Computed values

Formula, Space group, Functional, Remark, CBM effective mass [m_0]
Li3Ti3Ir3SnSi2, "Imm2, No. 44", r2SCAN+D3(BJ)-ATM, doubtful, 0.77